Computed values

crystal	symmetry	case	method	cubic forces at classical thermal displacements percent of harmonic	four phonon percent of heat carrying phonons scattering	tunnelling percent of conductivity
PbFCl-type CaHCl	-	temperature: 600 K	r2SCAN	25	27	13
LiZnPO4	Pna21	at 600 K	r2SCAN	20	21	13
Pr₃WO₆Cl₃	P6₃/m, No. 176	temperature: 300 K	r2SCAN	14	5	9
Zn2SiTe4	I-42m	at 600 K	r2SCAN+rVV10	27	17	4
BiGa₂Al(BO₃)₄	C2, No. 5	temperature: 600 K	r2SCAN	17	11	24
ordered In₀.₅Al₀.₅N	I4̄2d, No. 122	temperature: 300 K	r2SCAN	14	3	0.00
LN-type ZnSnO₃	-	temperature: 600 K	r2SCAN	21	23	17
Ba₃Sc₂WO₉	P3̄m1, No. 164	temperature: 600 K	r2SCAN	20	15	25
Sr2CoRuO6	C2/m	at 300 K	r2SCAN+U	16	11	11
PbMnO(BO3)	Pnma	at 300 K	r2SCAN+U	14	8	13
Bi₂MnS₄	Fd3̄m, No. 227	temperature: 300 K	r2SCAN+rVV10	22	19	12
tetragonal scheelite BiVO₄	I4₁/a, No. 88	temperature: 300 K	r2SCAN	15	21	39